Simulation summary

Within r2SCAN+rVV10, a 3-atom Rh cluster on bare β-Si3N4(0001) (lowest flat-lying form) (remark: the surface is metastable, as it has a lower form) is found to have a shortest intracluster Rh–Rh distance of 2.66 angstrom, a shortest bond length to surface N of 1.98 angstrom, a Σq_Bader over the cluster atoms of -0.38 e, a total Hirshfeld spin moment of the cluster of 2.7 μ_B and a cluster–support adhesion energy, E_adh (gas-phase cluster fixed in the adsorbed geometry as reference, positive for binding) of 10.99 eV.